Calculated properties

Within rev-vdW-DF2, C₂HgN₂O₂ [Cmce, orthorhombic] (at 4.5 GPa) is found to have a V/N of 12.8 Å³ per atom.
Within PBEsol, Ba2FeTaO6 [P4/mmm] (P4/mmm order with 33% unlike pairs) is found to have a V/N of 13.3 Å³ per atom.